DFT results

YbGa3 in No. 194
functional: r²SCAN
crystal density: 8.38 g cm⁻³
energy above the convex hull of competing phases: 30 meV per atom
cohesive energy Ec: 3.12 eV atom⁻¹
density of states at the Fermi level: 0.72 per eV per atom

HfTi2O6 in No. 12
functional: r²SCAN
crystal density: 5.96 g cm⁻³
energy above the convex hull of competing phases: 64 meV per atom
cohesive energy Ec: 7.07 eV atom⁻¹

GdCu5In in No. 166
functional: r²SCAN
crystal density: 9.11 g cm⁻³
energy above the convex hull of competing phases: 11 meV per atom
cohesive energy Ec: 3.92 eV atom⁻¹
density of states at the Fermi level: 0.46 per eV per atom

CsCl-type ScCu, no spin
functional: r²SCAN
crystal density: 5.32 g cm⁻³
cohesive energy Ec: 4.23 eV atom⁻¹
density of states at the Fermi level: 0.62 per eV per atom

Ti3Au2C2 in No. 166
functional: r²SCAN
crystal density: 9.91 g cm⁻³
energy above the convex hull of competing phases: -2 meV per atom
cohesive energy Ec: 5.93 eV atom⁻¹
density of states at the Fermi level: 0.51 per eV per atom

SrCr3O4 in No. 223
functional: r²SCAN
crystal density: 5.15 g cm⁻³
cohesive energy Ec: 5.01 eV atom⁻¹

Ba15EuNi16O32 in No. 6
functional: r2SCAN+U
crystal density: 6.08 g cm⁻³
energy above the convex hull of competing phases: 45 meV per atom

CrTa5S4 in No. 39
functional: r²SCAN
crystal density: 10.23 g cm⁻³
energy above the convex hull of competing phases: 125 meV per atom
cohesive energy Ec: 6.25 eV atom⁻¹
density of states at the Fermi level: 0.28 per eV per atom

V2WCr in No. 225
functional: r²SCAN
crystal density: 10.25 g cm⁻³
energy above the convex hull of competing phases: 65 meV per atom
cohesive energy Ec: 5.18 eV atom⁻¹
density of states at the Fermi level: 0.70 per eV per atom

LiSr2Nd6Al3O16 in No. 123
functional: r²SCAN
crystal density: 6.69 g cm⁻³
energy above the convex hull of competing phases: 31 meV per atom

NiNb3F18 in No. 150
functional: r2SCAN+rVV10
crystal density: 4.05 g cm⁻³
energy above the convex hull of competing phases: 27 meV per atom
cohesive energy Ec: 4.96 eV atom⁻¹

calcium ferrite-type CaAl2O4 in Pnma
functional: r2SCAN+rVV10
crystal density: 4.02 g cm⁻³
energy above the convex hull of competing phases: 21 meV per atom
cohesive energy Ec: 6.38 eV atom⁻¹
measured: CaAl2O4 (P21/c): density 2.981 g/cm³ (298 K)

Ag3Co3MnO8 in P2/m
functional: r2SCAN+U+rVV10
crystal density: 7.07 g cm⁻³
energy above the convex hull of competing phases: 34 meV per atom

Zr6Pd16Si7 in Fm-3m
functional: r²SCAN
crystal density: 9.03 g cm⁻³
energy above the convex hull of competing phases: 49 meV per atom
cohesive energy Ec: 5.40 eV atom⁻¹
density of states at the Fermi level: 0.45 per eV per atom

Cs2HgSiTe4 in No. 5
functional: r2SCAN+rVV10
crystal density: 5.19 g cm⁻³
energy above the convex hull of competing phases: 11 meV per atom
cohesive energy Ec: 2.82 eV atom⁻¹

NiBi4 in P4/nbm
functional: r2SCAN+rVV10
crystal density: 11.10 g cm⁻³
energy above the convex hull of competing phases: 98 meV per atom
cohesive energy Ec: 2.92 eV atom⁻¹
density of states at the Fermi level: 0.49 per eV per atom

LiAlCr2V2O8 in No. 44
functional: r2SCAN+U
crystal density: 4.37 g cm⁻³
energy above the convex hull of competing phases: 12 meV per atom

strontium metagermanate in No. 2
functional: r²SCAN
crystal density: 4.59 g cm⁻³
energy above the convex hull of competing phases: -40 meV per atom
cohesive energy Ec: 5.36 eV atom⁻¹
measured: density 4.47 g/cm³ (triclinic, direct density measurement)

PdSn3V16O48 in No. 3
functional: r²SCAN
crystal density: 3.43 g cm⁻³
energy above the convex hull of competing phases: 42 meV per atom
cohesive energy Ec: 5.55 eV atom⁻¹

Y2Bi12HfRuO24 in No. 148
functional: r²SCAN
crystal density: 8.22 g cm⁻³
energy above the convex hull of competing phases: 77 meV per atom
cohesive energy Ec: 4.62 eV atom⁻¹

caesium thorate in No. 12
functional: r2SCAN+rVV10
crystal density: 6.87 g cm⁻³
energy above the convex hull of competing phases: -5 meV per atom
cohesive energy Ec: 5.50 eV atom⁻¹
measured: Cs2ThO3 (cubic): density 6.349 g/cm³ (theoretical (X-ray) density)

SrCaU2O8 in No. 11
functional: r²SCAN
crystal density: 7.65 g cm⁻³
energy above the convex hull of competing phases: 6 meV per atom
cohesive energy Ec: 6.59 eV atom⁻¹

Y7HfW7SiO32 in No. 1
functional: r2SCAN+U
crystal density: 7.33 g cm⁻³
energy above the convex hull of competing phases: 133 meV per atom

Ta2WTe in P4/nmm
functional: r2SCAN+rVV10
crystal density: 14.00 g cm⁻³
energy above the convex hull of competing phases: 96 meV per atom
cohesive energy Ec: 7.04 eV atom⁻¹
density of states at the Fermi level: 0.52 per eV per atom